Simulation summary

We ran r²SCAN on V5Te4 [C2/m] and found that its density is 6.29 g/cm^3, its decomposition energy ΔEd (compound minus competing phases) is 27 meV atom⁻¹, its crystal binding energy relative to isolated atoms is 4.14 eV atom⁻¹ and its DOS(EF) is 0.16 per eV per atom. When scandium ruthenium silicide (ScRu2Si2) [I4/mmm] is calculated with r²SCAN, the density is 6.43 g/cm^3, the decomposition energy ΔEd (compound minus competing phases) is 25 meV atom⁻¹, the crystal binding energy relative to isolated atoms is 6.03 eV atom⁻¹ and the DOS(EF) is 0.49 per eV per atom. When TeSe3O9 [Cc] is calculated with r²SCAN, the density is 4.37 g/cm^3, the decomposition energy ΔEd (compound minus competing phases) is 96 meV atom⁻¹ and the crystal binding energy relative to isolated atoms is 3.40 eV atom⁻¹. We ran r²SCAN on cubic perovskite CrO3Sr and found that its density is 5.63 g/cm^3, its decomposition energy ΔEd (compound minus competing phases) is 23 meV atom⁻¹, its crystal binding energy relative to isolated atoms is 5.44 eV atom⁻¹ and its DOS(EF) is 0.45 per eV per atom. When Y3Pt2Ga9 intermetallic [Immm] is calculated with r²SCAN, the density is 8.33 g/cm^3, the decomposition energy ΔEd (compound minus competing phases) is 11 meV atom⁻¹, the crystal binding energy relative to isolated atoms is 4.28 eV atom⁻¹ and the DOS(EF) is 0.28 per eV per atom. When silver chromium selenide (AgCrSe2) [R3m] is calculated with r²SCAN, the density is 6.23 g/cm^3, the decomposition energy ΔEd (compound minus competing phases) is -10 meV atom⁻¹ and the crystal binding energy relative to isolated atoms is 3.43 eV atom⁻¹. When Th3Co2Tl2 intermetallic [Cmmm] is calculated with r²SCAN, the density is 12.12 g/cm^3, the decomposition energy ΔEd (compound minus competing phases) is -3 meV atom⁻¹, the crystal binding energy relative to isolated atoms is 4.71 eV atom⁻¹ and the DOS(EF) is 0.75 per eV per atom. When Fe8Al intermetallic [I4/mmm] is calculated with r²SCAN, the density is 7.32 g/cm^3, the decomposition energy ΔEd (compound minus competing phases) is 28 meV atom⁻¹, the crystal binding energy relative to isolated atoms is 4.61 eV atom⁻¹ and the DOS(EF) is 0.62 per eV per atom. When VGe2 [P6222] is calculated with r²SCAN, the density is 7.52 g/cm^3, the decomposition energy ΔEd (compound minus competing phases) is 95 meV atom⁻¹, the crystal binding energy relative to isolated atoms is 4.27 eV atom⁻¹ and the DOS(EF) is 0.38 per eV per atom. When hafnium platinum antimonide (Hf3Pt4Sb4) [P-43m] is calculated with r²SCAN, the density is 11.84 g/cm^3, the decomposition energy ΔEd (compound minus competing phases) is 35 meV atom⁻¹ and the crystal binding energy relative to isolated atoms is 5.65 eV atom⁻¹. We ran r²SCAN on AsHTi2 [Cmcm] and found that its density is 5.59 g/cm^3, its decomposition energy ΔEd (compound minus competing phases) is 2 meV atom⁻¹, its crystal binding energy relative to isolated atoms is 4.48 eV atom⁻¹ and its DOS(EF) is 0.31 per eV per atom. We ran r²SCAN on calcium hafnium oxide (Ca3Hf2O7) [Ccce] and found that its density is 6.06 g/cm^3, its decomposition energy ΔEd (compound minus competing phases) is 78 meV atom⁻¹ and its crystal binding energy relative to isolated atoms is 6.74 eV atom⁻¹.